Simulation summary

According to PBEsol, Al₄PSb₃ (No. 25) ((001)-plane biaxial strain: +2%) has a computed band gap of 0.57 eV.